The (102) surface of Cs10MoAs14O3SI2 in P1, triclinic was studied in r2SCAN+rVV10, where its surface formation energy equals 0.22 J/m2.

The (210) surface of Suzuki phase Li6MgF8 was studied in r²SCAN, where its surface formation energy equals 0.71 J/m2.

Within r2SCAN+rVV10, the (010) surface of ScZrF7 in Cmcm, orthorhombic is found to have a surface formation energy of 0.37 J/m2.

Within r²SCAN, the (100) surface of spinel ZnAl2Se4 is found to have a surface formation energy of 0.53 J/m2.

Within r2SCAN+rVV10, the (201) surface of Na3V2Mn2H12 in P-4, tetragonal (remark: perhaps lowered by a distortion) is found to have a surface formation energy of 0.60 J/m2.

The (10-11) surface of Sr3NiPd8 in R3m was studied in PBEsol, where its surface formation energy equals 1.26 J/m2.

Within r²SCAN, the (010) surface of Ta4Mn5CoAl2 in Amm2, orthorhombic is found to have a surface formation energy of 2.39 J/m2.

Within r²SCAN, the (021) surface of BiInO3 in Cmc2_1, orthorhombic is found to have a surface formation energy of 0.76 J/m2.

Within r²SCAN, the (110) surface of ZrRuSe in F-43m, cubic is found to have a surface formation energy of 1.34 J/m2.

Within r²SCAN, the (103) surface of Fe3CoAl4 in P4/mmm, tetragonal is found to have a surface formation energy of 2.24 J/m2.

Within r²SCAN, the (100) surface of K2BaCu4F16 in P422, tetragonal (remark: may be polar) is found to have a surface formation energy of 0.32 J/m2.

Within r²SCAN, the (111) surface of Sr2Ru2O7 in Fd-3m, cubic is found to have a surface formation energy of 0.93 J/m2.

The (001) surface of Z-phase CrTaN was studied in r²SCAN, where its surface formation energy equals 1.14 J/m2.

Within r²SCAN, the (101) surface of V8WGe in P2/m is found to have a surface formation energy of 2.72 J/m2.

The (0001) surface of Ni4Sb3Te2 in P63/mmc (no spin) was studied in r²SCAN, where its surface formation energy equals 0.07 J/m2.

The (10-17) surface of Ta3O in R-3c, rhombohedral was studied in r²SCAN, where its surface formation energy equals 2.30 J/m2.

The (11-26) surface of Ca3P2 in R-3c was studied in r²SCAN, where its surface formation energy equals 0.80 J/m2.

Within r2SCAN+rVV10, the (212) surface of CoBr2 in Pnma, orthorhombic is found to have a surface formation energy of 0.35 J/m2.

Within r²SCAN, the (21-30) surface of MnFeAl in P6_3/mmc, hexagonal (remark: perhaps lowered by a distortion) is found to have a surface formation energy of 2.05 J/m2.

Within r²SCAN, the (10-10) surface of BaNi3Ir2O12 in P-3, trigonal is found to have a surface formation energy of 0.93 J/m2.

Within r²SCAN, the (111) surface of FePd6Ag in Fm-3m, cubic is found to have a surface formation energy of 1.42 J/m2.

The (100) surface of MgB2O4 in P2_1/c, monoclinic was studied in r²SCAN, where its surface formation energy equals 1.03 J/m2.

Within r²SCAN, the (013) surface of Mn9FeZnAl4B10 in Amm2, orthorhombic is found to have a surface formation energy of 2.20 J/m2.

The (111) surface of MnFe2Ru in P4/mmm, tetragonal was studied in r²SCAN, where its surface formation energy equals 2.32 J/m2.

The (11-2) surface of NdTh2Sb3Te in Cc was studied in r2SCAN+rVV10, where its surface formation energy equals 1.00 J/m2.

Within r²SCAN, the (001) surface of TiNi9Si2 in P4/mmm, tetragonal (no spin) is found to have a surface formation energy of 2.60 J/m2.

The (10-12) surface of V9InSn2 in P-3c1 was studied in PBEsol, where its surface formation energy equals 2.12 J/m2.

Within r²SCAN, the (11-23) surface of FeNi3Ge4 in R3 is found to have a surface formation energy of 0.83 J/m2.

The (103) surface of Mo3Mn in P4/mmm, tetragonal was studied in r²SCAN, where its surface formation energy equals 2.75 J/m2.

The (021) surface of BaCu2O4 in Cmmm was studied in r²SCAN, where its surface formation energy equals 0.39 J/m2.

Within r²SCAN, the (10-13) surface of NiGa in P6/mmm, hexagonal (no spin) is found to have a surface formation energy of 1.73 J/m2.

Within r²SCAN, the (011) surface of Mn2FeO3 in Ibam, orthorhombic is found to have a surface formation energy of 0.82 J/m2.